Simulation summary

formula	space group	theory	volume-specific absorption cross-section σ$_{abs}$/V of a small sphere in H₂O (400–700 nm) [μm²/μm³]	volume-specific absorption cross-section σ$_{abs}$/V of a small sphere in H₂O (700–1350 nm) [μm²/μm³]
IrPd$_2$Zn$_3$Ga$_3$	P-62m, No. 189	r2SCAN	18	3.5
Ni4Al	I4/m	r2SCAN	18	3.9
Ba$_2$Au$_4$Ga$_3$Sn	P-4m2, No. 115	r2SCAN	23	5.0
NiPd$_2$Te$_2$	Ibam, No. 72	r2SCAN	22	5.1
Sc2Mg2Cu3	R-3m	r2SCAN	24	5.1
LaIr$_4$Zn$_8$	I4/mmm, No. 139	r2SCAN	20	5.6
La$_4$CuAl	P2$_1$/m, No. 11	r2SCAN	18	3.8
Hf2TiNiIr2Al3	Amm2	r2SCAN	12	3.0
PdAg	Pmmn, No. 59	r2SCAN	20	5.8
RhGaAl4	I41/amd	r2SCAN	15	6.6
ZrCuInGa	Pmmm	r2SCAN	12	6.5
La3Ru2Si4	C2/m	r2SCAN	15	6.2